Calculated properties

O vacancy near the interface of monoclinic HfO2 with its (001) face on amorphous SiO2, d = 1.5 Å from interface 1 into m-HfO2 | r2SCAN (remark: one site in one model; the defect moves or rebonds away from this site; its rebonding leaves an atom further out short of a bond; the same calculation in HSE06 missed its lab check) | (+2/0) charge transition level above the VBM of monoclinic HfO2: 3.21 eV